crystal; symmetry; case; functional; result
InGa3Te4; P3m1; -; PBE+D3(BJ); formation energy -0.29 eV per atom
CoMnTe2; P-3m1, trigonal; -; GGA-PBEsol; "density 8.338 g/cm³; mean distance to the nearest neighbour 2.621 Å; lattice constant c 5.556 Å; mean distance from the Co site to its 8 nearest neighbours 2.638 Å"
Ir5B4; P63/mmc; +2% biaxial strain in the (0001) plane; GGA-PBEsol; strain normal to the (0001) plane -3.002 %
Tl3VSe4; I-43m, cubic; -; WC; mean electron effective mass 1.47 electron masses